{"compound": "amorphous InGaZnO4 (cooled at 3 K/ps)", "system": "O atom (bonded to 2 In and 1 Ga; 3.35 Å from the defect) at an O vacancy holding one H (charge -1; as H on metal; the missing O was bonded to 2 Ga and 1 Zn; nearest metals Zn at 1.4 Å, Ga at 1.4 Å, Ga at 2.0 Å, Zn at 3.4 Å and Zn at 3.7 Å)", "method": "LAK on r2SCAN geometries", "remark": "such values missed their lab check; a learned potential made the glass; it may ionize in a larger cell; metals trap two of the electrons, and in HSE06 such forms are almost never as stable as charge +1", "quadrupole coupling C_Q of ¹⁷O [MHz]": 3.23}